First-principles data

crystal, symmetry, case, theory, calculated band gap [eV]
ordered CaS0.8Se0.2, C2/m, +2.25% shear strain between [001] and [010], r²SCAN, 2.65
ZrPd3Ge2Si2, Pm, on the lattice of ZrCo3Ge2Si2, HSE06, 0.00
C4H20B4Cl2N2O6, P-1, +0.8% uniaxial strain along [010], LDA, 3.73
changchengite (IrBiS), -, -, AM05, 0.77